Within PBEsol, the (11-20) surface of RhPt3 in R-3m (6.9 Å film) is found to have a density of states within about 0.2 eV of the Fermi level of 1.868 states/eV per atom.
Within HSE06, a Ni6Ge2Si(10-10) slab in P-62m (22.2 Å thick layer) is found to have a density of states within about 0.2 eV of the Fermi level of 0.273 states/eV per atom.
Within optPBE-vdW, ZrW2MoN2 in P4mm is found to have a density of states within about 0.2 eV of the Fermi level of 0.674 states/eV per atom.
Within HSE06, the (110) surface of Ti2WAl in Fm-3m (4.5 Å film) is found to have a density of states within about 0.2 eV of the Fermi level of 0.998 states/eV per atom.
Within HSE06, a Ca2Zn3In(010) slab in Cm (9.1 Å thick layer) is found to have a density of states within about 0.2 eV of the Fermi level of 0.488 states/eV per atom.
A sheet of V3S2 in I4/mmm (2-layer slab) was studied in rev-vdW-DF2, where its density of states within about 0.2 eV of the Fermi level equals 0.632 states/eV per atom.
Within r2SCAN, a NbAu2Ag(110) slab in P4/mmm (4.1 Å thick layer) is found to have a density of states within about 0.2 eV of the Fermi level of 0.707 states/eV per atom.
a NiV2Se4(010) slab in C2/m (8.3 Å thick layer) was studied in r2SCAN+rVV10, where its density of states within about 0.2 eV of the Fermi level equals 0.753 states/eV per atom.
a HfFeP(100) slab in Pnma (12.4 Å thick layer) was studied in r2SCAN, where its density of states within about 0.2 eV of the Fermi level equals 0.662 states/eV per atom.
a UCoAs2(100) slab in P4/nmm (3.9 Å thick layer) was studied in LDA+SOC, where its density of states within about 0.2 eV of the Fermi level equals 2.010 states/eV per atom, its largest spin moment on one atom equals 0.417 μB and its largest orbital moment on one atom, in size equals 0.644 μB.
The (010) surface of HfNiSi3 in Cmmm (10.1 Å film) was studied in LDA, where its density of states within about 0.2 eV of the Fermi level equals 0.505 states/eV per atom.
Within HISS, a LaPtGa3(100) slab in I4mm (10.8 Å thick layer) is found to have a density of states within about 0.2 eV of the Fermi level of 0.430 states/eV per atom.
A (101) film of Ca2LaAu2 (thickness ≈ 8 Å, indices referred to the ordered cell, Sr substituted for the outermost Ca) was studied in rMS-RPBEl, where its density of states within about 0.2 eV of the Fermi level equals 0.840 states/eV per atom.
Pt2NiZn in I4/mmm was studied in HSE06, where its density of states within about 0.2 eV of the Fermi level equals 0.210 states/eV per atom, its spin polarisation near the Fermi level equals -2.64 % and its largest spin moment on one atom equals 1.336 μB.
Within MS-PBEl, a CaNi2In2(110) slab in C2/m (11.1 Å thick layer) is found to have a density of states within about 0.2 eV of the Fermi level of 0.663 states/eV per atom.
a PdAuIn2(10-10) slab in P-3m1 (7.3 Å thick layer) was studied in BEEF-vdW, where its density of states within about 0.2 eV of the Fermi level equals 0.472 states/eV per atom.